Calculated properties

clean (100) surface of silicon with p(2×2) ordering of buckled dimers, C atom (in C6H18N3Ti; bonded to 3 H and N; C-N 1.44 Å; one of 5 alike) of the adsorbed product of the step Ti(NMe2)4 → Ti(NMe2)3* + NMe2*, coverage = 0.85/nm2 / r2SCAN on r2SCAN+rVV10 geometries (remark: the product may have lower forms) / ground-state QTAIM charge of C 0.37 e / C Bader charge (core-hole state, incl. hole charge) -0.76 e / extra electrons in the adsorbate's Bader volumes with the core hole relative to the ground state (overestimate of charge transfer) 0.24 / range of initial-state C 1s core-level shifts among like atoms (max − min) 0.18 eV
regular O atom (as a self-trapping site) near the interface of amorphous HfO2 on amorphous InGaZn4O7, 3-coordinated site (all Hf) in amorphous HfO₂, 3.6 Å away from interface 2 / TASK (remark: one site in one model; the glass itself may hold the carrier; the same calculation in HSE06 missed its lab check) / (+1/0) charge transition level above the a-InGaZn₄O₇ VBM 0.08 eV
formation of Si(CH₃)₃ and NH₃ from SiH(CH₃)₃ and NH₂ via gas-phase abstraction / ωB97X-D3(BJ) / ΔS‡(298 K, 1 bar) relative to separated reactants on the doublet surface -108.3 J/(mol K) / zero-point energy of the doublet transition state relative to the separated reactants 1.0 kJ mol⁻¹
wurtzite Al₀.₈₆Sc₀.₁₄N(0001) film sandwiched between two Al(111) electrodes under short-circuit boundary conditions, 8 cation layers, ordered zigzag chains of the minority cation, mismatch taken up by straining the fcc Al, abrupt interfaces, no domain walls / RPBE on r2SCAN+rVV10 geometries (remark: the same calculation in r2SCAN+rVV10 missed its lab check; an electrode reconstructed; includes any change in the interface's bonding) / ferroelectric modulation of the electron barrier height (polarisation away from minus towards the electrode) -0.23 eV
amorphous Ga-Zn oxide (Ga:Zn = 5:1), Ga atom (bonded to 4 O at 1.83 to 1.89 Å), defect-free, quenched sample 6 / r2SCAN meta-GGA (remark: such values missed their lab check; a learned potential made the glass) / ⁷¹Ga quadrupole coupling C_Q (eQV_zz/h) 27.2 MHz / quadrupole asymmetry parameter η 0.44
H₃PO₄ attack on a Zn(OH)(H₂O)₂-SeH cluster representing ZnSe with Zn–Se bond rupture in aqueous medium, 3 additional explicit H₂O, etchant at 1 mol L⁻¹, path starting with binding of the new group at the metal center / ωB97M-V/C-PCM//B3LYP-D4 (remark: this method missed its lab check; the change with temperature is unreliable; the metal has fewer neighbors than in many solids, so may react far more easily than its film; the metal may hold too few waters; ωB97M-V's barriers on metals are below measured ones) / log₁₀(k_TST/s⁻¹) per bond (80 °C, [etchant] = 1 M) 6.0 / log₁₀(k_TST/s⁻¹) per bond (160 °C, [etchant] = 1 M) 7.4
hexagonal gallium nitride, Taᵢ defect, spin-polarized, total moment 0 μB at charge state +5 and 1 μB at charge state +4 / HISS (remark: the same atoms are lower as another defect; an unsure charge correction; this method missed its lab check) / (+4/+5) level relative to the valence band maximum 0.97 eV / (+4/+5) level's depth below the conduction band minimum 3.09 eV
amorphous InGaO_x (In/Ga = 3/1), O atom (bonded to 3 In; 2.62 Å from the defect) at an O vacancy (charge 0; the missing O was bonded to 2 In and 2 Ga; nearest metals Ga at 1.7 Å, In at 2.3 Å, Ga at 2.4 Å, In at 2.5 Å and Ga at 3.5 Å) / r2SCAN meta-GGA (remark: such values missed their lab check; a learned potential made the glass; the structure isn't a minimum in HSE06; it may ionize in a larger cell) / electric quadrupole coupling constant C_Q of the O-17 nucleus 4.59 MHz / quadrupole asymmetry parameter η 0.29
4H-SiC (P63mc), C on Si's site next to Sc on Si's site, in its lowest form at each charge / r2SCAN meta-GGA (remark: not checked against measurements) / lowest principal value of the force dipole tensor at defect charge q = -1, Fermi level at the top of the valence band (positive when it dilates the crystal) -3.1 eV / intermediate principal value of the elastic dipole tensor (positive = expansive) for charge state -1, Fermi level at the VBM -1.7 eV / largest principal value of the elastic dipole tensor in charge state -1 with the Fermi level at the VBM (positive for lattice expansion) 4.0 eV
reaction Al(C2H5)(dmap)* → Al(C2H5)* + dmap* on Al/Cu-terminated η2-CuAl(001) (axes b < c < a), dmap: 1-dimethylamino-2-propoxide / rev-vdW-DF2 (remark: DFT didn't follow the whole path) / TS Al···O distance (bond cleavage) 3.02 Å / abs(ν_imag) at the TS, rigid slab 90 1/cm / E_ZPE(TS) − E_ZPE(IS) -0.03 eV
bare Ti(0001) substrate, ordered monolayer of the carboxylic acid C11H5F17O2 (R-COOH → RCOO* + ½ H2, R = 1H,1H,2H,2H-perfluorodecyl), grafting density 3.37 molecules/nm², 1 per simulation cell / optB88-vdW on rev-vdW-DF2 geometries (remark: this kind of calculation missed its lab check; r2SCAN+rVV10's magnetism here may be an artefact; such changes were mostly too negative; noisy by about 0.05 eV; a carboxylate has bent over, and binds through its carbon too; without spin, though the layer may be magnetic) / work function difference (coated minus uncoated) 0.37 eV
gaseous SeMe(tBu), name: (tert-butyl)(methyl)selenium / CCSD(T)//ωB97X-D3(BJ) (remark: not checked against measurements; the ion is at best metastable) / adiabatic EA with the anion optimized to a complex of weakly interacting fragments -0.53 eV / vertical photodetachment energy of the anion (loosely associated fragments) 1.99 eV
monoclinic ZrO2 (P21/c), F on O's site next to Mg on Zr's site, charge -1, on the O site with 3 Zr at 2.05 to 2.16 Å / r2SCAN meta-GGA (remark: such values missed their lab check) / initial-state O 1s core-level binding energy shift relative to the pristine crystal for an atom 3.2 Å from the defect center (higher value of 2 inequivalent site types at that distance) -0.11 eV / O 1s binding energy shift relative to defect-free bulk in the initial-state approximation (single atom 3.3 Å from the defect centre) -0.08 eV / O 1s binding energy shift relative to defect-free bulk in the initial-state approximation (single atom 3.5 Å from the defect centre) -0.14 eV / O 1s core-electron binding energy shift ΔCEBE referenced to defect-free bulk (initial-state model, mean of 2 atoms at a distance of 3.6 Å from the defect centre) -0.06 eV / O 1s binding energy shift relative to defect-free bulk in the initial-state approximation (single atom 3.7 Å from the defect centre) -0.08 eV
amorphous InZnO_x (In/Zn = 5/1), O atom (neighbours Zn at 2.03 Å (which has 4 O), In at 2.15 Å (5 O), In at 2.28 Å (5 O), In at 2.32 Å (5 O); 2.6 Å from the defect) at an O vacancy (charge +2; the missing O was bonded to 4 In and 1 Zn; nearest metals Zn at 2.2 Å, In at 2.5 Å, In at 2.6 Å, In at 2.7 Å and In at 2.8 Å), broadened by 1 eV, energy scale aligned to the experimental peak of ZnO / r2SCAN with half a core hole (remark: not checked against measurements; a learned potential made the glass) / absolute height of the 1st of 3 peaks in the oxygen K-edge absorption spectrum 1.13 Mb / cross section at the 2nd of 3 maxima in the O K-edge NEXAFS 1.00 Mb / oxygen K-edge X-ray absorption cross section at peak 3 of 3 0.51 Mb
amorphous GaZnO_x (Ga/Zn = 1/5), O atom (neighbours Zn at 1.96 Å (which has 4 O), Zn at 1.97 Å (4 O), Zn at 2.04 Å (4 O), Zn at 2.05 Å (4 O)), pristine, quenched model 6, 1 eV broadening, energies calibrated against the measured ZnO peak / r2SCAN with half a core hole (remark: not checked against measurements; a learned potential made the glass) / absolute height of the 1st of 3 peaks in the oxygen K-edge absorption spectrum 1.35 Mb / cross section at the 2nd of 3 maxima in the O K-edge NEXAFS 0.56 Mb / oxygen K-edge X-ray absorption cross section at peak 3 of 3 0.64 Mb
zircon-type hafnium silicate, Ti_Hf-V_Si, q = -1, S = 1/2, approximately C_2v symmetry / PBEsol on HSE06 geometries / total spin-up minus spin-down population of the Hf atoms -0.01 electrons / total spin-up minus spin-down population of the O atoms 1.01 electrons / total spin-up minus spin-down population of the Si atoms 0.00 electrons / total spin-up minus spin-down population of the Ti atoms 0.00 electrons
amorphous InGaO_x (In/Ga = 1/2), O atom (bonded to 3 In and 1 Ga; 3.47 Å from the defect) at interstitial H (charge +1; as a hydroxyl; nearest metals Ga at 2.3 Å, In at 2.7 Å, Ga at 3.1 Å, In at 3.3 Å and Ga at 3.3 Å) / LAK on r2SCAN geometries (remark: such values missed their lab check; a learned potential made the glass) / electric quadrupole coupling constant C_Q of the O-17 nucleus 3.06 MHz
free-standing (111) slab of nonpolar orthorhombic (Pbcn) Hf₀.₅Zr₀.₅O₂ with 5 cation layers, indices in the a, b, c = 4.9, 5.7, 5.2 Å setting, Hf/Zr alternating plane by plane, after adsorption of 1 HF per side per 48 Å² cell / PBEsol on r2SCAN+rVV10 geometries (remark: not checked against measurements; it may have no barrier to the lower form; sensitive to the arrangement of H; only metastable) / absolute value of the vacuum-level discontinuity across the film 0.09 eV
the gas-phase oxidative addition Mo(EtCp)2 + CH3CH2I → Mo(C2H5)(EtCp)2I / PW6B95-D3(BJ)//ωB97X-D3(BJ) (remark: the same calculation in ωB97M-V missed its lab check on transition metals' reaction enthalpies) / ΔrH(298 K) -172.4 kJ mol⁻¹
amorphous InZnO_x (In/Zn = 2/1), In atom (bonded to 5 O at 2.06 to 2.21 Å), undefected host, quenched structure no. 7 / HSE06 on r2SCAN geometries (remark: such values missed their lab check, which had only other elements; a learned potential made the glass; the sign means little, as η is near 1) / C_Q (e²qQ/h) of ¹¹⁵In -81 MHz
Te-site-doped CdTe (F-43m) with 2.3×10²⁰ As atoms per cm³ (1.56% of that sublattice), ordered neutral dopants, r2SCAN+rVV10 lattice parameters of the pristine host, spin-orbit coupling neglected / LAK on r2SCAN geometries (remark: the same calculation in HSE06 missed its lab check) / optical band gap widening 0.113 eV / hole Drude effective mass 0.650 m_0 / Drude plasma frequency 0.692 eV
Zr on Mo's site beside an adatom of H in free-standing monolayer 2H-MoSe2 / HSE06 hybrid DFT / charge state with the lowest formation energy at midgap EF -1 e / q_max (stable charge states) 0.00 e / lower limit of the stable charge-state range -1 e
one Cr atom on free-standing pristine monolayer MoS₂ in the 1H phase, under 6% biaxial tension, TS for passing through the sheet / r2SCAN+rVV10 / atom-to-midplane distance of the sheet 1.35 Å / net atomic charge of Cr from Bader analysis 0.98 e / μ_Cr (Hirshfeld) 3.10 Bohr magnetons / M_tot 2 Bohr magnetons / minimum Cr–S separation 2.21 Å / minimum Cr–Mo separation 2.50 Å
zinc-blende GaSb (F-43m), Sb on Ga's site, charge 0 / r2SCAN meta-GGA (remark: such values missed their lab check, which had only other elements; one k-point can split like atoms by about 0.3 eV) / Sb 3d binding energy shift relative to defect-free bulk in the initial-state approximation (single atom 0.0 Å from the defect centre) 0.48 eV / Sb 3d BE(defective) − BE(pristine), initial state only, 3-atom mean for the lower-valued of 2 kinds of site at 2.9 Å from the defect centre 0.02 eV / initial-state Sb 3d core-level binding energy shift relative to the pristine crystal for an atom 2.9 Å from the defect center (higher value of 2 inequivalent site types at that distance) 0.23 eV / Ga 2p core-electron binding energy shift ΔCEBE referenced to defect-free bulk (initial-state model, mean of 3 atoms at a distance of 4.3 Å from the defect centre) 0.04 eV / Ga 2p BE(defective) − BE(pristine), initial state only, 6-atom mean for the lower-valued of 2 kinds of site at 4.4 Å from the defect centre 0.01 eV / average initial-state Ga 2p core-level shift (CLS, binding-energy scale) from pristine bulk for 3 atoms in the shell 4.4 Å from the defect center, higher in value of the shell's 2 environments 0.09 eV